DFT results

crystal & space group & system & functional & remark & result \\
\hline
trigonal YOF & - & silicon substituting for oxygen (Si$_{\mathrm{O}}$), under the most favourable growth conditions for the dopant, Δμ_Si = -0.2 eV and Δμ_O = -5.53 eV relative to the elemental phases & r2SCAN with HSE06 band edges & not checked against measurements & formation energy with Fermi level at valence band top (charge +2) -2.21 eV \\
BN & F-43m & Ca on B's site, in the growth that favours it most, with chemical potentials relative to the elements of -1.61 eV for Ca and -1.6 eV for B & r2SCAN with HSE06 band edges & not converged with the cell's size; not checked against measurements & formation energy with Fermi level at valence band top (charge -1) 13.10 eV; formation energy with Fermi level in mid gap 10.21 eV \\